First-principles data

According to r²SCAN, La$_{2}$SrO$_{4}$ in Pnma has an average volume per atom of 16.6 Å^3/atom.
According to r²SCAN, ZrPH in P4/nmm has an average volume per atom of 12.9 Å^3/atom.